DFT results

crystal  symmetry  case  method  result
KFeAs₂  P2₁/m  double counting: fixed, kelvin: 600  PBEsol+DMFT at 600 K with a fixed double counting  magnetic-ion PDOS normalized to the total DOS at the poorer DMFT gap edge (0 when the gap is absent or determined by a wide band) 0.0 %
Tl₄BaTe₃  I4/mcm  -  r2SCAN+rVV10  density 7.99 g/cc; energy relative to competing phases 19 meV per atom; cohesive energy (E_coh) 3.16 eV atom⁻¹
Li₃LaI₃Br₃  P1  -  r2SCAN+rVV10  atomic volume 31 Å³/atom
NaUVO₆  P3  -  r²SCAN  atomic volume 14 Å³/atom